DFT results

According to harmonic transition-state theory on optB88-vdW//rev-vdW-DF2, CH3OH* → CH2OH* + H* on Ir(211) with 1.6 hfac ligands per nm² preadsorbed (1.82 nm² cell, hfac: hexafluoroacetylacetonate) (remark: the same calculation in rev-vdW-DF2 missed its lab check on clean surfaces' barriers; any barrier to entering the layer is left out) has a decadic logarithm of the reactive sticking coefficient at 300 °C in the absence of blocking by the layer of 0.0. At the harmonic transition-state theory on r2SCAN+rVV10//rev-vdW-DF2 level, Ni(iPr-amd)2* -> Ni(CH3CH(CH3)NC(CH3)NC(CH3)CH3)(iPr-amd)* + H* on NiAl(110) (Al/Ni termination) precovered with 1.8 CH3CH(CH2)CH3 per nm² (1.64 nm² cell, iPr-amd: N,N'-diisopropylacetamidinate) (remark: the same calculation in rev-vdW-DF2 missed its lab check on clean surfaces' barriers; any barrier to entering the layer is left out; may be too fast, as any rise to the separated fragments isn't counted) shows a decadic logarithm of the reactive sticking coefficient at 300 °C in the absence of blocking by the layer of -3.7. According to harmonic transition-state theory on RPBE//rev-vdW-DF2, the reaction Ru(CH2CHCH2)2(cod)* → Ru(CH2CHCH2)(CH2CCH2)(cod)* + H* on Ru(0001) precovered with 7.5 NH per nm² (1.59 nm² cell, cod: 1,5-cyclooctadiene) (remark: the layer has a lower arrangement that the search missed; any barrier to entering the layer is left out; may be too fast, as any rise to the separated fragments isn't counted) has a decadic logarithm of the reactive sticking coefficient at 300 °C in the absence of blocking by the layer of -22.2. At the harmonic transition-state theory on r2SCAN+rVV10//rev-vdW-DF2 level, the reaction O2* → 2 O* on Rh(111) precovered with 1.3 hfac per nm² (1.57 nm² cell, hfac: hexafluoroacetylacetonate) (remark: the same calculation in rev-vdW-DF2 missed its lab check on clean surfaces' barriers; any barrier to entering the layer is left out; the slab's lower magnetic state isn't used) shows a decadic logarithm of the reactive sticking coefficient at 300 °C in the absence of blocking by the layer of 0.0. According to harmonic transition-state theory on rev-vdW-DF2, HI* dissociation into H* and I* on Cl-precovered, Si-terminated tetragonal WSi2(112) (4.8 Cl/nm²) (1.24 nm² cell) (remark: this method missed its lab check on clean surfaces' barriers; any barrier to entering the layer is left out) has a decadic logarithm of the reactive sticking coefficient at 300 °C in the absence of blocking by the layer of -3.5. At the harmonic transition-state theory on RPBE//rev-vdW-DF2 level, the reaction AlH3(N(CH3)3)* → AlH3* + N(CH3)3* on Mo(110) precovered with 3.6 N(CH3)2 per nm² (1.12 nm² cell) (remark: the layer rearranges into a higher form than its reference, and a lower one may exist; no saddle, and the path may rise further; may be too fast, as any rise to the separated fragments isn't counted) shows a decadic logarithm of the reactive sticking coefficient at 300 °C in the absence of blocking by the layer of -5.1. At the harmonic transition-state theory on rev-vdW-DF2 level, SiHCl3* → SiCl3* + H* on I-precovered, Si-terminated tetragonal MoSi2(112) (5.6 I/nm²) (1.24 nm² cell) (remark: this method missed its lab check on clean surfaces' barriers; the barrier may be too high, as the path starts above the reactants' lowest state; the surface itself rearranges; the layer rearranges into a higher form than its reference, and a lower one may exist; the search may have missed a lower arrangement of the layer; may be too fast, as any rise to the separated fragments isn't counted) shows a decadic logarithm of the reactive sticking coefficient at 300 °C in the absence of blocking by the layer of -19.3. According to harmonic transition-state theory on RPBE//rev-vdW-DF2, the reaction ScCp2Cl* → Sc(cyclo[CCHCHCHCH])CpCl* + H* on Al/Sc-terminated Al3Sc(111) precovered with 6.9 Cl per nm² (2.03 nm² cell) (remark: any barrier to entering the layer is left out; may be too fast, as any rise to the separated fragments isn't counted) has a decadic logarithm of the reactive sticking coefficient at 300 °C in the absence of blocking by the layer of -27.1. At the harmonic transition-state theory on optB88-vdW//rev-vdW-DF2 level, the reaction Ni(CH2CHCH2)(Cp)* → Ni(CH2CHCH)(Cp)* + H* on Ni-terminated δ-Ni2Si(100) (axes b < a < c) precovered with 3.8 Cl per nm² (1.05 nm² cell) (remark: the same calculation in rev-vdW-DF2 missed its lab check on clean surfaces' barriers; the barrier may be too high, as the path starts above the reactants' lowest state; the layer rearranges into a higher form than its reference, and a lower one may exist; may be too fast, as any rise to the separated fragments isn't counted) shows a decadic logarithm of the reactive sticking coefficient at 300 °C in the absence of blocking by the layer of 0.0. At the harmonic transition-state theory on rev-vdW-DF2 level, the reaction TiCpCl3* → TiCpCl2* + Cl* on Si-terminated C54-TiSi2(111) precovered with 8.8 Cl per nm² (1.36 nm² cell) (remark: this method missed its lab check on clean surfaces' barriers; the layer has a lower arrangement that the search missed; the surface itself rearranges; counts from the reactant's rearranged layer; the top may be too high, as its layer is in a higher form than the reactant's; the search may have missed a lower arrangement of the layer; may include a further rebuilding of the surface; no saddle, and the path may rise further; may be too fast, as any rise to the separated fragments isn't counted) shows a decadic logarithm of the reactive sticking coefficient at 300 °C in the absence of blocking by the layer of -18.3. At the harmonic transition-state theory on RPBE//rev-vdW-DF2 level, the decomposition of SiH2Cl2* to SiHCl2* + H* over silicon-terminated TaSi2(10-12) with preadsorbed chlorine (9.2 atoms/nm²) (1.53 nm² cell) (remark: the layer has a lower arrangement that the search missed; the barrier may be too high, as the path starts above the reactants' lowest state; the surface itself rearranges; counts from the reactant's rearranged layer; the top may be too high, as its layer is in a higher form than the reactant's; may include a further rebuilding of the surface; the layer is metastable) shows a decadic logarithm of the reactive sticking coefficient at 300 °C in the absence of blocking by the layer of -34.3. At the harmonic transition-state theory on optB88-vdW//rev-vdW-DF2 level, SiCl4* → SiCl3* + Cl* on Si-terminated NiSi2(111) with 8.7 Cl nm⁻² preadsorbed (1.15 nm² cell) (remark: the same calculation in rev-vdW-DF2 missed its lab check on clean surfaces' barriers; the barrier may be too high, as the path starts above the reactants' lowest state; the surface itself rearranges; the layer rearranges into a higher form than its reference, and a lower one may exist; the barrier may be too low, as DFT didn't follow the whole path; may be too fast, as any rise to the separated fragments isn't counted) shows a decadic logarithm of the reactive sticking coefficient at 300 °C in the absence of blocking by the layer of -24.5.